A hafnium–yttrium defect pair (Hf_{Al}–Y_{Al}) in w-aluminum nitride (charge 0, spin 1/2, about C1 symmetry, nucleus: Al with 4 N at 1.86 to 1.90 Å, 3.14 Å from the atom with the most spin) was studied in PBEsol on HSE06 geometries, where its quadrupole coupling constant CQ(²⁷Al) equals -3.59 MHz and its ∫(ρ↑ − ρ↓) dV over the atom's Voronoi cell equals 0.006 electrons.